Calculated properties

CaIn2GeO6 (R3, No. 146), R3 ordering, 60% unlike pairs / PBEsol / ΔE relative to the R-3 ordered structure (40% unlike pairs): 38.19 meV atom⁻¹